MgZn3Se3Te (R3m), (11-20) surface, 6.2 Å film by HSE06 (remark: doubtful: the k-points may have missed a band edge, or a crossing of bands) => calculated energy gap 2.92 eV
(101) Cu₂ZrF₈ surface (I422), 9.4 Å thick by HSE06 => nearest-neighbor distance averaged over all atoms 1.882 Å, separation of the film's two opposite outermost atomic planes 8.448 Å, minimum interatomic distance 1.825 Å
(110) LiAlSe₂ surface (I-42d), 4.1 Å thick by HSE06 => nearest-neighbor distance averaged over all atoms 2.448 Å, separation of the film's two opposite outermost atomic planes 2.389 Å, minimum interatomic distance 2.416 Å
Sr₂Zn₂As₃ (C2/m) by PBEsol => calculated energy gap between occupied and unoccupied states 0.000 eV
(010) Cs₂In₂As₂O surface (C2/m), 8.7 Å thick by r2SCAN => E_vac − E_CBM 2.77 eV
NaBeP (P4/nmm), (100) surface, 9.4 Å film by HSE06 => surface formation energy 0.60 J/m2
MgScPt₄Si₂ (Amm2), Pt_Si× defect (6-fold site), calculated in a cell of 24 atoms by r2SCAN+D3(BJ)-ATM => DOS within ~0.4 eV of EF 0.365 states/eV per atom
Sc₃RuCoGa₄ (P3), Coᵢ× defect, 27-atom cell, μi = μi(pure element) by BEEF-vdW (remark: doubtful: it includes the strain energy of another functional's geometry) => ΔEf 1.87 eV
Ca₂Rh₂Sb (C2/c) by r2SCAN => minimum interatomic distance 2.620 Å
CuHgInTe3 (Cm), (010) surface, 6.7 Å film by PBEsol => E_vac − E_CBM 4.04 eV
Zr2PdS4 (I41/amd), neutral Zr-on-Pd antisite, 28-atom cell, from the pure elements by PBEsol => ΔEf -0.85 eV
Sn₃Si₅C₂Ge₆ (P1), In_Sn defect (next to 1 C), 1 of 6 replaced by HSE06 => calculated energy gap between occupied and unoccupied states 0.000 eV
TiNi3Ge2 (P63/mmc), Ta substituting for Ti, 1 in 6 by HSE06 => DOS within ~0.4 eV of EF 0.456 states/eV per atom
Sr3AlO (Pm-3m) by SCAN => DOS within ~0.4 eV of EF 0.655 states/eV per atom
Mg3Ga (Pm-3m), (111) surface, 12.5 Å film by HSE06 => vacuum work function 3.79 eV
SrCa₂Ga₂ (P4/mbm), Vac_Ga× defect, calculated in a cell of 30 atoms by HSE06 => DOS within ~0.4 eV of EF 0.575 states/eV per atom